DFT results

optB88-vdW predicts that SnGe$_{2}$(100) (Imma, no. 74) (8.4 Å layer with hydrogen surface passivation) has an EA of 3.92 eV.
r2SCAN+D3(BJ)+SOC gives Li$_{2}$FrAs(010) (Pmmn, no. 59) (d$_{slab}$ = 7.0 Å) an EA of 1.78 eV.
rMGGAC gives a sheet of W2S3Te (remark: doubtful) an EA of 4.27 eV.
HISS gives a two-dimensional crystal of ordered Zr$_{0.75}$Ti$_{0.25}$Se$_{2}$ (R$\bar{3}$m, no. 166) (1 monolayer) (remark: doubtful: this k-mesh is coarse for a metal) an EA of 5.18 eV.
PBEsol predicts that the (100) surface of Sr2Zn3As2O2 (I4/mmm) (4.1 Å film) has an EA of 2.77 eV.
r2SCAN+rVV10 predicts that the (001) surface of NbO2 (P21/c) (10.1 Å film) has an EA of 4.16 eV.
r2SCAN+rVV10+SOC predicts that a two-dimensional crystal of ZrIn$_{2}$Se$_{3}$ (P2$_{1}$/m, no. 11) (1 monolayer) has an EA of 4.08 eV.
r2SCAN predicts that MnCa$_{2}$O$_{4}$(010) (Pbam, no. 55) (d$_{slab}$ = 4.6 Å) has an EA of 2.75 eV.